Crystal & Space group & System & Functional & Remark & Result \\
\hline
orthorhombic perovskite ytterbium chromite & - & (100) face, 2 O termination above Yb, from the bulk band edges & r2SCAN & - & ionization potential 5.07 eV \\
niobium(V) oxide (Nb2O5) & P1, triclinic & carbon-on-oxygen substitution, position 1a, x/a = 0.44, y/b = 0.32, z/c = 0.56 & r2SCAN with HSE06 band edges & - & unpaired electrons (charge +2) 0.00; unpaired electrons (charge +1) 1; unpaired electrons (charge 0) 0.00; unpaired electrons (charge -1) 1; unpaired electrons (charge -2) 0.00 \\
Nb9MoO25 & C2, monoclinic & (10-1) face, half a layer of O termination above NbO & r2SCAN+U & - & surface energy 0.85 J/m² \\
BaMg3(CO3)4 & R32 & Li on Mg's site, in the growth that favours it most & r2SCAN with HSE06 band edges & further charges may be stable & formation energy with Fermi level in mid gap -0.87 eV \\